DFT results

We ran r²SCAN on a (010)-oriented surface of PdSeS [Pca2$_{1}$] (17.1 Å thick film) and found that its theoretical band-gap energy is 0.0 eV. As measured, bulk PdSeS (PdS2 type) has a band gap of 0.65 eV.
When substitutional chlorine on the oxygen site in ferroelectric lithium metaniobate (1 of 24 replaced) is calculated with GGA-PBEsol (remark: doubtful), the cell spin magnetic moment is 0.136 μB and the largest local magnetic moment (spin contribution) is 0.024 μB.
We ran PBE+D3(BJ) on a 2D form of CuSe (cupric selenide) [P4/nmm] (3-layer-thick film) and found that its average nearest-neighbor distance ⟨d$_{NN}$⟩ is 2.425 Å, its thickness t measured between outermost atomic centres is 13.70 Å and its average interlayer spacing is 5.270 Å.
When substitutional arsenic on the sulfur site in MnS (manganous sulfide) [R$\bar{3}$m] (1 of 14 replaced) is calculated with DFT-LDA (remark: doubtful: it includes the strain energy of another functional's geometry), the substitutional energy is 2.0 eV.
When substitutional oxygen on the nitrogen site (site 1 of 2) in Ga$_{5}$N$_{2}$P$_{2}$As [Cm] (1 of 6 replaced) is calculated with r²SCAN, the lattice parameter along the a axis is 6.442 Å, the lattice constant b is 3.644 Å, the unit-cell edge length c is 14.95 Å, the average bond length at the dopant site (4 nearest neighbors) is 2.311 Å and the volume change per atom is 2.240 %.
We ran HSE06@PBE on a two-dimensional (2D) nanosheet of Ge4SSeTe2 [Pm] (2 layers) and found that its theoretical E$_{g}$ (direct) is 0.698 eV.
When the (010) surface of TiSi [Cmmm] (6.3 Å film) is calculated with MACE-MPA-0 (machine-learned potential), the surface energy is 1.2 J m-2.
We ran PBE+D3(BJ) on a (010)-oriented surface of Ga$_{3}$PAsSb [Cm] (4.1 Å thick film) and found that its ionization potential (IP) is 5.2 eV.
We ran DFT-LDA on Mn2V2O7 [C2/m] and found that its net magnetic moment μ is 0.9 μB/atom.
When TiHfSi$_{2}$ [Pmn2$_{1}$] is calculated with SCAN, the DOS within ~0.4 eV of E$_{F}$ is 0.320 states/eV per atom.
We ran GGA-PBEsol on a (100)-oriented surface of CoFeB$_{2}$ [Pmn2$_{1}$] (9.0 Å thick film) and found that its surface energy is 3.4 J m-2.
We ran MS2 on rock-salt NaCl [Fm-3m] and found that its theoretical widest band gap in the vicinity of the Fermi level is 5.657 eV and its theoretical occupied-unoccupied gap is 5.657 eV. In experiments on NaCl (Fm-3m), the band gap is 8.97 eV.